Q: What does HSE06 ΔSCF on r2SCAN+rVV10 geometries give for an O atom (in C2H4O2; bonded to H and C) of reacted acetic acid (turned into C3H7O2 (with CH3 from the slab, on Si)) on α-cristobalite SiO2(101) with 2.4 OSiMe3 and 2.4 OH per nm² (coverage 0.61 per nm²) (remark: its lab check passed, but had no case like this; one of several forms of this termination; other products may be lower)?
A: The O 1s binding energy (referenced to the vacuum level of the adsorbate-free surface, calibrated to one measured line) is 537.54 eV and the O 1s BE shift from the substrate signal is 0.31 eV.

Task: estimate the ωB97X-D3(BJ) result for gaseous HCOOMe⁺ (doublet, cation of: methyl formate).
Answer: maximum Hirshfeld spin population ρ$_{s}$(O) 0.85 and Hirshfeld spin population on the CH group 0.10

Q: What does r2SCAN-D4//ωB97X-D3(BJ) give for the gas-phase dissociative electron attachment e⁻ + InMe2(nBu) → InMe2⁻ + nBu (remark: not checked against measurements)?
A: The thermochemical threshold E$_{th}$(0 K) is 1.08 eV.

Task: estimate the LAK result for Zr$_{5}$Pb$_{3}$Sn [P6$_{3}$/mcm, hexagonal] (r2SCAN lattice parameters and atomic positions).
Answer: Fermi velocity averaged over the Fermi surface 4.03 ×10⁵ m/s